| Crystal | Space group | Functional | Result |
|---|---|---|---|
| SrSnTe3 | Pnma | r2SCAN+rVV10 | mean Bader charge (Sr) 1.48 e; mean Bader charge (Sn) 0.77 e; mean Bader charge (Te) -0.75 e |
| tetragonal NdPd2Si2 | #139 | r2SCAN | mean Bader charge (Nd) 1.62 e; mean Bader charge (Pd) -0.79 e; mean Bader charge (Si) -0.02 e |